First-principles data

compound, symmetry, system, method, remark, result
V2CrB6, "P6/mmm, no. 191", -, OFR2, -, density of states within about 0.4 eV of the Fermi energy 0.406 states/eV per atom; near-EF spin polarization 1.89 %; maximum site-projected spin moment 1.549 Bohr magnetons
Co5Pt7, "Cm, no. 8", "neutral Pt_Co (site 3 of 5), supercell of 36 atoms", r²SCAN, -, density of states within about 0.4 eV of the Fermi energy 0.754 states/eV per atom; near-EF spin polarization -41.75 %; total spin magnetic moment of the cell 35.94 Bohr magnetons; maximum site-projected spin moment 2.240 Bohr magnetons
MnAl, Pm-3m, "Li substituting for Mn, 1 in 16", GGA-PBEsol, -, density of states within about 0.4 eV of the Fermi energy 0.927 states/eV per atom; near-EF spin polarization -69.65 %; total spin magnetic moment of the cell 27.87 Bohr magnetons; maximum site-projected spin moment 2.347 Bohr magnetons
SrZnSb2, "P4/nmm, no. 129", -, OFR2, doubtful, density of states within about 0.4 eV of the Fermi energy 0.162 states/eV per atom
HfCoSn, "P-62c, no. 190", -, HSE, -, density of states within about 0.4 eV of the Fermi energy 0.271 states/eV per atom
USbBi, "P4/nmm, no. 129", -, r²SCAN, "doubtful: the cells may be in different spin or electronic states, so their differences needn't come from the stated change", density of states within about 0.4 eV of the Fermi energy 0.944 states/eV per atom; near-EF spin polarization 60.23 %; maximum site-projected spin moment 2.147 Bohr magnetons
Hf10Ge7, "P-31m, no. 162", "neutral V_Hf (site 3 of 3), supercell of 34 atoms", HSE, -, density of states within about 0.4 eV of the Fermi energy 0.430 states/eV per atom
Hf4C3S, "R-3m, no. 166", "neutral H_i, supercell of 32 atoms", r²SCAN, -, density of states within about 0.4 eV of the Fermi energy 0.235 states/eV per atom
Co3Cu, P4/mmm, "neutral Co vacancy (next to 12 Co), 32-atom cell", r²SCAN, -, density of states within about 0.4 eV of the Fermi energy 0.757 states/eV per atom; near-EF spin polarization -65.48 %; total spin magnetic moment of the cell 42.26 Bohr magnetons; maximum site-projected spin moment 1.968 Bohr magnetons
InB3P2As2, "Amm2, no. 38", "Se_As, 1/18 substitution", HSE, -, density of states within about 0.4 eV of the Fermi energy 0.106 states/eV per atom
PtNi3, "R-3m, no. 166", -, HSE, -, density of states within about 0.4 eV of the Fermi energy 0.454 states/eV per atom; near-EF spin polarization -63.40 %; maximum site-projected spin moment 1.236 Bohr magnetons
Rh5Co8Ni3, "P3m1, no. 156", "Pt_Co (site 1 of 8), 12.5% Pt substitution", r²SCAN, -, density of states within about 0.4 eV of the Fermi energy 0.940 states/eV per atom; near-EF spin polarization -41.49 %; total spin magnetic moment of the cell 17.87 Bohr magnetons; maximum site-projected spin moment 2.023 Bohr magnetons
LaMn6Sn4Ge2, "P6/mmm, no. 191", -, r²SCAN, -, density of states within about 0.4 eV of the Fermi energy 0.644 states/eV per atom; near-EF spin polarization -39.12 %; maximum site-projected spin moment 3.872 Bohr magnetons
HfAgZn14, "Amm2, no. 38", "neutral V_Zn (next to 1 Ag, 1 Hf and 12 Zn), supercell of 32 atoms", r²SCAN, -, density of states within about 0.4 eV of the Fermi energy 0.299 states/eV per atom
CrNi3Te4, "P-43m, no. 215", "neutral V_Cr, supercell of 32 atoms", r²SCAN, -, density of states within about 0.4 eV of the Fermi energy 0.579 states/eV per atom; near-EF spin polarization 8.23 %; total spin magnetic moment of the cell 3.142 Bohr magnetons; maximum site-projected spin moment 2.456 Bohr magnetons
Pt2PdAu9, "P4/mmm, no. 123", "neutral Au_Pt, supercell of 24 atoms", HSE, -, density of states within about 0.4 eV of the Fermi energy 0.252 states/eV per atom
Sr2Mg6Sn3, P-62m, -, GGA-PBEsol, -, density of states within about 0.4 eV of the Fermi energy 0.342 states/eV per atom; polycrystalline shear modulus in the Voigt-Reuss-Hill approximation 23.68 GPa; Hill Young's modulus EH 58.55 GPa; elastic tensor component C11 70.26 GPa; elastic tensor component C12 26.49 GPa; elastic tensor component C13 14.89 GPa
TaCo2, "Fd-3m, no. 227", -, HSE, doubtful: the cell isn't fully relaxed, density of states within about 0.4 eV of the Fermi energy 0.584 states/eV per atom; near-EF spin polarization -22.52 %; maximum site-projected spin moment 2.268 Bohr magnetons
D024 TiPt3, P63/mmc, "La substituting for Ti (site 2 of 2), 1 in 8", r²SCAN+SOC, -, density of states within about 0.4 eV of the Fermi energy 0.459 states/eV per atom
Mg5Rh4Ga2, "P-1, no. 2", "neutral V_Rh (11-fold site), supercell of 33 atoms", GGA-PBEsol, -, density of states within about 0.4 eV of the Fermi energy 0.299 states/eV per atom
PdAl2, "Fm-3m, no. 225", "Hg_Al, 1/32 substitution", SOGGA, doubtful, density of states within about 0.4 eV of the Fermi energy 0.350 states/eV per atom
Pd3NiSe8, "C2/m, no. 12", -, LDA, -, density of states within about 0.4 eV of the Fermi energy 0.437 states/eV per atom
La6AsP2Te3, "P-1, no. 2", -, GGA-PBEsol, -, density of states within about 0.4 eV of the Fermi energy 0.413 states/eV per atom
YAg7Al5, "C2, no. 5", "Si_Al (next to 6 Ag and 4 Al), 1/10 substitution", GGA-PBEsol, -, density of states within about 0.4 eV of the Fermi energy 0.292 states/eV per atom
IrPt4, "I4/m, no. 87", -, rSCAN, -, density of states within about 0.4 eV of the Fermi energy 1.372 states/eV per atom
Bi3Se3O, "P63/m, no. 176", "F_O, 1/4 substitution", HSE, doubtful, density of states within about 0.4 eV of the Fermi energy 0.324 states/eV per atom
HfTi2C2N, "P3m1, no. 156", "neutral V_C (next to 6 Ti), supercell of 54 atoms", vdW-DF2, -, density of states within about 0.4 eV of the Fermi energy 0.261 states/eV per atom
Ca6Pt5Au, "Immm, no. 71", "neutral V_Ca (next to 2 Au, 6 Ca and 6 Pt), supercell of 24 atoms", HSE, -, density of states within about 0.4 eV of the Fermi energy 0.249 states/eV per atom
LaAgCuZn3, "P-6m2, no. 187", "neutral He_i, supercell of 36 atoms", r²SCAN+SOC, -, density of states within about 0.4 eV of the Fermi energy 0.424 states/eV per atom
LaAuCu4, "F-43m, no. 216", "Pt_Au, 1/4 substitution", HSE, -, density of states within about 0.4 eV of the Fermi energy 0.407 states/eV per atom
Ba2Ir2SnSi, "P4mm, no. 99", "neutral V_Si, supercell of 24 atoms", HSE12s, -, density of states within about 0.4 eV of the Fermi energy 0.544 states/eV per atom
Ti2NbCo3, "Imma, no. 74", -, HSE, -, density of states within about 0.4 eV of the Fermi energy 0.350 states/eV per atom